Computed values

SCAN run on Sn4P5N3 (No. 146) finished: DOS near E_F (about ±0.4 eV) = 0.200 states/eV per atom
r2SCAN run on Ti5Co2 (No. 15) (remark: doubtful: the average over energy may be far from the value at the Fermi level itself, and can even change the other way) finished: DOS near E_F (about ±0.4 eV) = 0.870 states/eV per atom
r2SCAN+rVV10 run on Ca3Cr2O7 (No. 139) (remark: not the ground state) finished: DOS near E_F (about ±0.4 eV) = 0.386 states/eV per atom, spin polarization near the Fermi level = 99.88 %, largest atomic spin magnetic moment = 1.935 Bohr magnetons
r2SCAN run on Hf3Ta2NbN6 (P3m1) finished: DOS near E_F (about ±0.4 eV) = 0.275 states/eV per atom
r2SCAN run on As3Se3O (No. 176) (remark: doubtful) finished: DOS near E_F (about ±0.4 eV) = 0.226 states/eV per atom
PBEsol run on Ca4Au2O (No. 11) finished: DOS near E_F (about ±0.4 eV) = 0.442 states/eV per atom
PBEsol run on In9GaPb2 (No. 123), (010)-plane biaxial strain: +0.5% finished: DOS near E_F (about ±0.4 eV) = 0.477 states/eV per atom, strain energy = 0.353 meV atom⁻¹, direction-averaged in-plane stress σ_ip (positive for tension) = 0.429 GPa
r2SCAN run on Mn2CoSi3 (No. 65), +4.5% strain applied along the [100] axis (remark: doubtful: the average over energy may be far from the value at the Fermi level itself, and can even change the other way) finished: DOS near E_F (about ±0.4 eV) = 0.393 states/eV per atom
SCAN+rVV10 run on USbBi (P4/nmm), +1.2% biaxial strain in the (001) plane finished: DOS near E_F (about ±0.4 eV) = 2.240 states/eV per atom, largest atomic spin magnetic moment = 2.412 Bohr magnetons
vdW-DF-cx run on Fe2InSi (No. 123), ferromagnetic finished: DOS near E_F (about ±0.4 eV) = 0.982 states/eV per atom, spin polarization near the Fermi level = -37.72 %, largest atomic spin magnetic moment = 0.692 Bohr magnetons
HSE06 run on Ti4Ru2NiAl9 (P4mm), +1% uniaxial strain along [001] finished: DOS near E_F (about ±0.4 eV) = 0.490 states/eV per atom, strain energy = 0.600 meV atom⁻¹, uniaxial normal stress (compression negative) = 1.353 GPa
rev-vdW-DF2 run on VPtS3Se (No. 156), spins antiparallel between neighbouring (0001) planes finished: DOS near E_F (about ±0.4 eV) = 0.455 states/eV per atom, largest atomic spin magnetic moment = 1.109 Bohr magnetons, total energy referenced to the ferromagnetically initialised calculation = 0.12 meV per V atom
LDA run on Hf4MoN3 (No. 194) finished: DOS near E_F (about ±0.4 eV) = 0.574 states/eV per atom
r2SCAN run on Pt2NiAl3 (No. 122) finished: DOS near E_F (about ±0.4 eV) = 0.532 states/eV per atom, relative energy vs. P-4m2 ordering = 8.674 meV atom⁻¹
r2SCAN run on Ti7Mo6 (R-3m) finished: DOS near E_F (about ±0.4 eV) = 1.012 states/eV per atom
PBEsol run on TiWCo9Cu (No. 160), +1.5% strain along [1-100], no Poisson relaxation finished: DOS near E_F (about ±0.4 eV) = 1.097 states/eV per atom, spin polarization near the Fermi level = -47.82 %, largest atomic spin magnetic moment = 1.369 Bohr magnetons, strain energy = 2.985 meV atom⁻¹, uniaxial normal stress (compression negative) = 5.621 GPa
PBEsol run on GeIrSi (No. 62) finished: DOS near E_F (about ±0.4 eV) = 0.327 states/eV per atom
HSE06+D3(BJ) run on C4N5S3 (No. 2), at 4 GPa finished: DOS near E_F (about ±0.4 eV) = 0.115 states/eV per atom
PBEsol run on Si3C2Sn (No. 156), at 4 GPa finished: DOS near E_F (about ±0.4 eV) = 0.158 states/eV per atom
rMS-RPBEl run on Ge5Si10C (No. 156) finished: DOS near E_F (about ±0.4 eV) = 0.054 states/eV per atom
rev-vdW-DF2 run on CaNi2Sb2O4Se2 (No. 139), +2.4% strain applied along the [110] axis finished: DOS near E_F (about ±0.4 eV) = 0.493 states/eV per atom, strain energy = 4.158 meV atom⁻¹, uniaxial normal stress (compression negative) = 3.458 GPa
BLYP run on marcasite RhN2 finished: DOS near E_F (about ±0.4 eV) = 0.477 states/eV per atom
SCAN+rVV10 run on AgSn2Se3 (No. 12), Immm ordered phase finished: DOS near E_F (about ±0.4 eV) = 0.305 states/eV per atom
PBEsol run on Zr5Ge3 (No. 193), (0001)-plane biaxial strain: +2% finished: DOS near E_F (about ±0.4 eV) = 0.535 states/eV per atom, strain energy = 15.02 meV atom⁻¹, direction-averaged in-plane stress σ_ip (positive for tension) = 6.153 GPa
r2SCAN run on Pt3AuPd2Cu6 (I4mm), +3% biaxial strain in the (100) plane (remark: doubtful: the average over energy may be far from the value at the Fermi level itself, and can even change the other way) finished: DOS near E_F (about ±0.4 eV) = 0.716 states/eV per atom
MS0 run on AlGaNAs (No. 25), Pmm2-ordered, unlike-pair fraction 22% finished: DOS near E_F (about ±0.4 eV) = 0.126 states/eV per atom, E_rel (reference: Pmm2 ordering, 44% unlike pairs) = 4.492 meV atom⁻¹
GAM run on MnIr4CuGa2 (No. 123) finished: DOS near E_F (about ±0.4 eV) = 0.678 states/eV per atom, largest atomic spin magnetic moment = 3.698 Bohr magnetons
PBEsol run on Rh2ZnAuBi8 (No. 139) finished: DOS near E_F (about ±0.4 eV) = 0.349 states/eV per atom, isotropic shear modulus μ (Hill approximation) = 22.14 GPa, Hill-averaged Young's modulus = 60.81 GPa, C11 = 134.2 GPa, C12 = 55.38 GPa, C13 = 56.03 GPa
LAK run on polydymite (Ni3S4), at 4 GPa finished: DOS near E_F (about ±0.4 eV) = 0.556 states/eV per atom
PBEsol run on MnCr6Ga6 (No. 71) finished: DOS near E_F (about ±0.4 eV) = 0.752 states/eV per atom, spin polarization near the Fermi level = 12.65 %, largest atomic spin magnetic moment = 3.359 Bohr magnetons
optPBE-vdW run on Nb3GeO6 (No. 182) finished: DOS near E_F (about ±0.4 eV) = 0.454 states/eV per atom
HSE12 run on YRu4Si6 (No. 121) finished: DOS near E_F (about ±0.4 eV) = 0.283 states/eV per atom